| Crystal | Symmetry | Theory | Calculated band gap [eV] |
|---|---|---|---|
| cubic Ta3W5 | No. 229 | SCAN | 0.0 |